DFT results

crystal & symmetry & case & functional & result \\
\hline
Zn$_{5}$HgS$_{5}$Se & P3m1, no. 156 & - & DFT-HSE06 & calculated minimum vertical band gap 2.106 eV; harmonic average of the effective mass of holes over crystal directions 0.542 mₑ \\
SnCu$_{6}$ & R-3m, no. 166 & (10-10) in-plane biaxial strain of +0.75% & SevenNet-0 (machine-learned potential) & E$_{strained}$ − E$_{unstrained}$ -0.236 meV/atom; half-trace of the in-plane stress tensor (compression negative) -0.210 GPa \\